* Sr2Ba3CaN2Sb2 (Fmmm): r2SCAN+D3(BJ)-ATM mixing enthalpy with respect to P4/mmm SrCa2NSb and P4/mmm SrBa2NSb 20.29 meV per atom